[r2SCAN] V2ZrB2 (I4/mmm): ab-plane electron-phonon resistivity at 300 K = 11.26 μΩ·cm, phonon-limited resistivity along the c axis at 300 K = 13.00 μΩ·cm, electron-phonon coupling parameter = 0.288, 300 K electron mean free path = 9.938 nm
[HSE06] PtRb2F4Cl2 (I4/mmm), on the lattice of Cs2PtF4Cl2: calculated minimum direct band gap = 3.618 eV